Simulation summary

According to optB88-vdW on rev-vdW-DF2 geometries, an ordered monolayer of the sulfonic acid C18H38O3S (R-SO3H → RSO3* + ½ H2, R = octadecyl) on pristine Ta(110) (5.21 molecules per nm², 2 per cell) (remark: not checked against measurements; noisy by about 0.05 eV) has a work function of the surface without the monolayer of 4.99 eV.